Computed values

optB86b-vdW predicts that Mn4CN (I-4m2) has a maximum on-site magnetic moment of 2.09 Bohr magnetons, a net magnetization of 0.00 T, a modulus of the electron spin polarization P(E_F) of 0.00 % and a magnetic energy difference ΔE = E_other − E_FM (lowest-energy other order) of -61 meV per magnetic atom.

r²SCAN predicts that BaMo4Sb12 (Im-3) has a net spin moment of 0.58 Bohr magnetons per atom.

HSE06 gives indium gallium nitride (InGa3N4) (Pmc21) a HSE06 Raman efficiency of the most intense line above 50 cm⁻¹ of 33.5 10⁻⁹ per cm and steradian, a HSE06 differential Raman cross section per unit volume summed over all non-LO lines above 50 cm⁻¹ of 287.7 10⁻⁹ per cm and steradian, an area of the dominant Raman line normalised to that of the whole spectrum, from the HSE06 hybrid functional of 12 % and a highest zone-centre vibrational wavenumber from HSE06, excluding the LO shift of 707 cm^-1.

r2SCAN+U predicts that lithium tungsten technetium oxide (Li2WTcO6) (R3) has a Young's modulus of 86 GPa.

r²SCAN gives Th3SiPON (R3m) a shear modulus μ of 61 GPa and a Young's modulus of 157 GPa.

r2SCAN+rVV10 predicts that lanthanum cobalt titanium sulfide (La2CoTiS5) (Pnma) has a mass density of 5.00 g/cm3, a formation energy with respect to competing phases of 80 meV per atom and an E_coh per atom of 5.61 eV/atom.

r2SCAN+rVV10 gives Zr2N2Te (P-3m1) a formation energy per atom of -1.70 eV/atom.

r²SCAN predicts that La2CrO6 (P-1) has a formation energy per atom of -3.03 eV/atom.

PET-OMat, harmonic, on a structure that the potential relaxed and DFT didn't gives calcium hafnium germanide (Ca3Hf2Ge) (Pm) a lowest Γ-point optical phonon frequency from a machine-learned potential (negative if imaginary) of 7 cm^-1, a highest zone-centre mode wavenumber from an ML force field neglecting LO/TO splitting of 221 cm^-1, a lowest vibrational wavenumber among modes that double the unit cell (machine-learned force field, negative when imaginary) of -35 cm^-1, a wavenumber of the largest imaginary mode from a machine-learned force field (written as negative, 0 if absent) of -35 cm^-1 and an upper limit of the phonon spectrum predicted by an ML potential of 221 cm^-1.

r²SCAN predicts that thorium iron boride (ThFe2B2) (Cmmm) has a theoretical bandgap energy of 0.00 eV.

LDA+U, by the generalised Bloch theorem predicts that Mn2SiO6 (Pnnm) has an energy lowering from the most stable collinear to a spiral spin structure, calculated with generalised Bloch boundary conditions of 2.2 meV per magnetic atom and a pitch length of the magnetic spiral calculated with the generalized Bloch theorem of 9 Å.

r²SCAN gives LiCu5Al6Te12 (C2) a net spin moment of 0.00 Bohr magnetons per atom.